Computed values

HSE06 on r²SCAN geometries gives the I1-type BSF on (0001) in hexagonal silicon carbide in P63mc (repeated every 48 Å) a calculated band gap of the unfaulted crystal of 3.160 eV.